Simulation summary

When the (010) surface of MnFe3Co [Imm2] (5.2 Å film) is calculated with DFT (PBEsol), the net magnetic moment μ is 2.4 μB per atom.
We ran HSE06 hybrid DFT on cubic MnRuNiAl (110) [F-43m, cubic] (thickness t = 4.1 Å) and found that its net magnetic moment μ is 1.1 μB per atom.
We ran HSE06 hybrid DFT on a (100) film of Pd4AgSn (film thickness ~8 Å, plane indexed on the ordered lattice, Ni replacing the outermost Pd atoms) and found that its net magnetic moment μ is 0.3 μB per atom.
When monoclinic CsVAs2S7 [C2, monoclinic] is calculated with DFT (PBEsol), the net magnetic moment μ is 0.1 μB per atom.
We ran DFT (PBEsol) on the (110) surface of Co2Ge3O8 [C2/m] (14.7 Å film) and found that its net magnetic moment μ is 0.5 μB per atom.
We ran r2SCAN meta-GGA on the (100) surface of VCoPtPd [I-4m2] (3.7 Å film) (remark: doubtful) and found that its net magnetic moment μ is 0.1 μB per atom.
We ran HSE06 hybrid DFT on a (10-11) film of Ti3In2 (roughly 8 Å in thickness, a {411} face of the cubic parent, outermost indium substituted with aluminum) and found that its net magnetic moment μ is 0.7 μB per atom.
When monoclinic HfTiVSe6 [Cm, monoclinic] is calculated with r²SCAN+SOC, the net magnetic moment μ is 0.1 μB per atom.
When orthorhombic NaNpCO5 (100) [Pmn21, orthorhombic] (thickness t = 7.3 Å) is calculated with DFT (PBEsol), the net magnetic moment μ is 0.2 μB per atom.
We ran HSE06 hybrid DFT on monoclinic FePdMnNi [C2/m, monoclinic] and found that its net magnetic moment μ is 1.8 μB per atom.
When cubic LaSm3N4 [Pm-3m, cubic] is calculated with r2SCAN meta-GGA, the net magnetic moment μ is 1.9 μB per atom.
When tetragonal IrCo2Pt [P4/nmm, tetragonal] is calculated with PBEsol+SOC, the net magnetic moment μ is 0.8 μB per atom.
We ran HSE06 hybrid DFT on the (010) surface of Sc3Mn2PdGe3 [Amm2] (22.5 Å film) (remark: not the ground state) and found that its net magnetic moment μ is 0.9 μB per atom.
When orthorhombic Fe3Ga2Ge4 [Cmcm, orthorhombic] is calculated with r2SCAN meta-GGA (remark: doubtful), the net magnetic moment μ is 0.3 μB per atom.
We ran r2SCAN meta-GGA on the (110) surface of FeCoNi [P4/mmm] (6.9 Å film) and found that its net magnetic moment μ is 1.8 μB per atom.
When orthorhombic V4Pd (100) [Fmmm, orthorhombic] (thickness t = 6.1 Å) is calculated with WC, the net magnetic moment μ is 0.4 μB per atom.
We ran r2SCAN meta-GGA on MnFe7B8 [Cm] and found that its net magnetic moment μ is 0.9 μB per atom.
We ran HSE06 hybrid DFT on tetragonal Ni4Cu5 (100) [I4/mmm, tetragonal] (thickness t = 11.2 Å) (remark: doubtful: the cells may be in different spin or electronic states, so their differences needn't come from the stated change) and found that its net magnetic moment μ is 0.4 μB per atom.
When the (10-10) surface of TaCo [P63/mmc] (4.3 Å film) is calculated with DFT (PBEsol), the net magnetic moment μ is 0.4 μB per atom.
When Ti3Ir2CoInGaAl [Pm] is calculated with DFT (PBEsol), the net magnetic moment μ is 0.0 μB per atom.
When monoclinic Pb2FeBiO6 (010) [C2/m, monoclinic] (thickness t = 5.7 Å) is calculated with DFT (PBEsol) (remark: not the ground state), the net magnetic moment μ is 0.3 μB per atom.
When trigonal NiPt (11-20) [P3m1, trigonal] (thickness t = 6.7 Å) is calculated with DFT (PBEsol), the net magnetic moment μ is 0.5 μB per atom.
When monoclinic CoCu2 (001) [P2/m, monoclinic] (thickness t = 18.5 Å) is calculated with r2SCAN meta-GGA, the net magnetic moment μ is 0.6 μB per atom.
We ran DFT-LDA on β-bismuth ferrite (001) [Pnma, orthorhombic] (thickness t = 8.1 Å) (remark: not the ground state) and found that its net magnetic moment μ is 0.8 μB per atom.